Calculated properties

Calculations on TiTaVSi6 (titanium tantalum vanadium silicide) (space group P2, no. 3) (-2% equibiaxial strain in (001)) with PBE yield a volume per atom of 13.5 Å³ per atom.
With PBE, we obtain for LuSbPNF2 (space group Pm, no. 6) (+0.8% equibiaxial strain in (010)) an E(ε) − E(0) of 0.774 meV atom⁻¹ and a mean in-plane stress σ_∥ (positive = tensile) of 1.052 GPa.
With PBE, we obtain for intermetallic Mn2NiAuBi2 (space group R3m, no. 160) a formation energy per atom of 0.09 eV atom⁻¹.
Calculations on YbZrWO6 (ytterbium zirconium tungsten oxide) (space group P4mm, no. 99) with PBE yield a DOS within ~0.2 eV of E_F of 0.619 states/eV per atom.
With PET-OMat-S (machine-learned potential), we obtain for intermetallic Ag3Cu3Sn2 (space group Pm, no. 6) (+2% equibiaxial strain in (001)) a volume per atom of 17.2 Å³ per atom.
With PBEsol, we obtain for intermetallic MnFe2Pd4Ni5 (space group Pmm2, no. 25) a volume per atom of 12.3 Å³ per atom.
Calculations on CdCs2SeSO6 (space group R-3m, no. 166) (ordered R-3m structure with 0% unlike-atom pairs) with LDA (remark: doubtful: it includes the strain energy of another functional's geometry) yield an E − E(R3m ordering) of 1.919 meV atom⁻¹.
With SevenNet-0 (machine-learned potential), we obtain for TlBiTe2 (thallium bismuth telluride) (space group R-3m, no. 166) a C44 of 17.21 GPa, a ν_H of 0.296, a longitudinal acoustic velocity (polycrystalline average) of 2.352 km s⁻¹, an aggregate shear-wave velocity V_S of 1.265 km s⁻¹ and an elastic Debye temperature θ_D of 127.0 K.
Calculations on WMoS2Se2 (space group P3m1) (+3% biaxial strain in the (0001) plane) with PBE+D3(BJ) yield an E(ε) − E(0) of 24.78 meV atom⁻¹ and a mean in-plane stress σ_∥ (positive = tensile) of 6.952 GPa.
With HSEsol, we obtain for YGaAl2N4 (yttrium gallium aluminum nitride) (space group P3m1, no. 156) (-1% [0001] uniaxial strain) a calculated electronic band gap of 3.15 eV.
With rev-vdW-DF2, we obtain for BC8 Sn (uniaxial [001] strain of +2%, laterally clamped) a DOS within ~0.2 eV of E_F of 0.324 states/eV per atom, an E(ε) − E(0) of 2.395 meV atom⁻¹ and a uniaxial stress (+ tensile, − compressive) of 1.055 GPa.
Calculations on Ti3MoAl8 (space group Imm2) (-3% uniaxial strain along [100]) with PET-OMat-S (machine-learned potential) yield a volume per atom of 15.6 Å³ per atom.